HSE06+D3(BJ) run on BrCl (space group Cm) finished: computed band-gap energy = 3.75 eV
HLE16 run on monoclinic ZnAgGaTe₃ (space group No. 8) finished: computed band-gap energy = 0.67 eV